GeS4Se4Sn3, neutral S_Se center (site 3 of 4) in a sheet, 36-atom simulation cell, with respect to the elemental phases by DFT-PBEsol -> defect formation energy -0.18 eV
Sc2In3Ga3N8 [Cm], neutral In-on-Ga antisite (site 2 of 3), 32-atom cell, from the pure elements by DFT-r2SCAN -> defect formation energy 0.92 eV
Hf2Se3TaTe3 [P3m1, trigonal], neutral Te_i center, 36-atom simulation cell, with respect to the elemental phases by HSE06+D3(BJ) (remark: doubtful: it includes the strain energy of another functional's geometry) -> defect formation energy 0.71 eV
C15 ScIr2 [Fd-3m], neutral Ir vacancy, 24-atom cell, Ir-rich by WC (remark: doubtful: it includes the strain energy of another functional's geometry) -> defect formation energy 2.20 eV
As2LaRhRu [I-4m2, tetragonal], neutral H_i center, 25-atom simulation cell, with respect to the elemental phases by SOGGA11 (remark: doubtful: it includes the strain energy of another functional's geometry) -> defect formation energy 0.51 eV
MgPb3Se6Sn2 [P3m1, trigonal], neutral v_Se center (site 5 of 6), 36-atom simulation cell, with respect to the elemental phases by DFT-r2SCAN -> defect formation energy 2.45 eV
Fe2CoNi3 [Cmmm], neutral C interstitial, 36-atom cell, from the pure elements by DFT-HSE06 (remark: doubtful: it includes the strain energy of another functional's geometry) -> defect formation energy 2.20 eV
InRuZr6 [R-3, rhombohedral], neutral v_In center, 32-atom simulation cell, with respect to the elemental phases by PET-OMat-S (machine-learned potential) -> defect formation energy 3.10 eV
B2La4N5 [C2/m, monoclinic], neutral N_i center, 33-atom simulation cell, with respect to the elemental phases by SevenNet-l3i5 (machine-learned potential) -> defect formation energy 0.62 eV
LiYS2 [I41/amd], neutral O interstitial, 32-atom cell, from the pure elements by DFT-HSE06 (remark: doubtful: it includes the strain energy of another functional's geometry) -> defect formation energy -0.85 eV
Ba4Ag3Ga [Pmm2], neutral Ba vacancy (next to 5 Ag and 2 Ga), 32-atom cell, from the pure elements by DFT-PBEsol -> defect formation energy 1.85 eV
SeTe3W2, neutral Te_Se center in a sheet, 36-atom simulation cell, with respect to the elemental phases by N12 (remark: doubtful: it includes the strain energy of another functional's geometry) -> defect formation energy 0.46 eV
Mo7Ti [R-3m, rhombohedral], neutral v_Ti center, 32-site supercell, μ_Ti at the Ti-rich limit by DFT-PBEsol -> defect formation energy 4.10 eV
AgF6HfK [P312, trigonal], neutral Ag_i center, 27-atom simulation cell, with respect to the elemental phases by PET-OMat-S+D3(BJ) (machine-learned potential) -> defect formation energy 2.16 eV
Ag4BaLa3 [P4/mmm, tetragonal], neutral La_Ba center, 32-atom simulation cell, with respect to the elemental phases by DFT-PBEsol -> defect formation energy -0.26 eV
AlAs2In3P2 [P3m1, trigonal], neutral P_Al center, 32-atom simulation cell, with respect to the elemental phases by DFT-PBEsol -> defect formation energy 2.30 eV